DFT results

Task: estimate the r²SCAN result for C on O's site with added H near the interface of amorphous SiO2 on β-Ga2O3(-201) (interface 1, 3.2 Å deep in β-Ga2O3) (remark: one site in one model; a metastable level in HSE06; the same calculation in HSE06 missed its lab check).
Answer: transition level above valence band of β-Ga2O3 (+2/+1) 1.16 eV and transition level above valence band of β-Ga2O3 (+1/0) 1.69 eV

Task: estimate the HSE06 result for an O vacancy with 2 N in place of 2 O beside it near the interface of amorphous Al2O3 on β-Ga2O3(-201) (at a depth of 1.1 Å in amorphous Al2O3 from interface 1) (remark: one site in one model; a metastable level; involves a charge at which two N have bonded as N2 or its anion; the defect moves or rebonds away from this site; includes a wider rearrangement of the stack; this method missed its lab check).
Answer: transition level above valence band of β-Ga2O3 (+2/+1) 3.29 eV